We ran r²SCAN on the (10-10) surface of BiInO2 [P63/mmc] and found that its surface energy is 0.72 J/m². When the (201) facet of Ra₄Zr₃TiO₁₂ [P4/mmm, no. 123] is calculated with r²SCAN (remark: may be polar), the surface energy is 1.26 J/m². We ran r²SCAN on the (201) surface of Zr8O3N [C2/m] and found that its surface energy is 1.63 J/m². When the (331) facet of CoGe₂ [Fm3̄m, no. 225] (no spin) is calculated with r²SCAN, the surface energy is 1.17 J/m². When the (121) facet of La₄GaTe₃ [P2/c, no. 13] is calculated with r²SCAN, the surface energy is 0.54 J/m². We ran r²SCAN on the (111̄) facet of Zr₃SnO₈ [P2, no. 3] and found that its surface energy is 1.39 J/m². When the (001) facet of Nd₂Mo₄O₁₅ [P1̄, no. 2] is calculated with r²SCAN, the surface energy is 0.51 J/m². When the (010) facet of Cu₂ZnSiTe₃S [P1, no. 1] is calculated with r²SCAN, the surface energy is 0.38 J/m². We ran r2SCAN+rVV10 on the (11-20) surface of Ba7Nb4MoO20 [P3m1] and found that its surface energy is 1.03 J/m². When the (010) facet of Cu₂HgSiSe₃S [Cm, no. 8] is calculated with r2SCAN+rVV10, the surface energy is 0.63 J/m². We ran r²SCAN on the (110) surface of AgIn5S8 [F-43m] and found that its surface energy is 0.52 J/m². We ran r²SCAN on the (011) facet of AgCdSeF [Pmma, no. 51] (remark: perhaps lowered by a distortion) and found that its surface energy is 0.12 J/m². We ran r2SCAN+rVV10 on the (110) surface of Pd21Ge8 [I41/a] and found that its surface energy is 1.80 J/m². We ran r²SCAN on the (001) facet of Ag₂ZnSnS₄ [I4̄2m, no. 121] (remark: may be polar) and found that its surface energy is 1.14 J/m². We ran r²SCAN on the (120) facet of BaHgS₂ [Pmc2₁, no. 26] and found that its surface energy is 0.46 J/m². We ran r²SCAN on the (321) facet of Nb₃Pd [Pm3̄n, no. 223] and found that its surface energy is 2.48 J/m². We ran r2SCAN+U on the (111) facet of NiIn₂GeO₆ [P2₁/c, no. 14] and found that its surface energy is 1.21 J/m². When the (201̄) facet of C₂F₆ [C2/m, no. 12] is calculated with r2SCAN+rVV10, the surface energy is 0.11 J/m². We ran r²SCAN on the (311) facet of pyrite-type PbO₂ and found that its surface energy is 0.85 J/m². When the (111) facet of SrRh₂B₂ [Fddd, no. 70] is calculated with r²SCAN, the surface energy is 1.22 J/m². When the (101̄1) facet of Ti₃SnN₂ [P6₃/mmc, no. 194] is calculated with r²SCAN, the surface energy is 1.39 J/m². We ran r²SCAN on the (101) facet of Sr₂TmNbO₆ [Imm2, no. 44] (remark: perhaps lowered by a distortion) and found that its surface energy is 1.13 J/m². We ran r²SCAN on the (110) facet of CaLaSn₂ [Amm2, no. 38] and found that its surface energy is 0.65 J/m². We ran r²SCAN on the (10-13) surface of GdZnAl [P63/mmc] and found that its surface energy is 1.24 J/m².